Mn3FeB3C (Pm) (+2.4% biaxial strain in the (001) plane) was studied in HISS, where its computed electronic band gap equals 0.0 eV.